Task: estimate the PBEsol+D3(BJ) result for a neutral Vac_I center (site 2 of 3) in N2H3I3 (P21/m) (32-atom supercell, elemental reference states) (remark: doubtful: it includes the strain energy of another functional's geometry).
Answer: E_f 1.68 eV